N_O with an additional H near the a-SiO$_{2}$/a-InGaZnO$_{4}$ interface, model 2, 1.8 Å into the amorphous SiO2 from interface 1 by HSE (remark: one site in one model; the passivant doesn't stay bonded at the defect; this method missed its lab check) → (+3/+2) charge transition level above the VBM of amorphous InGaZnO$_{4}$ 0.62 eV, (+2/0) charge transition level above the VBM of amorphous InGaZnO$_{4}$ 0.81 eV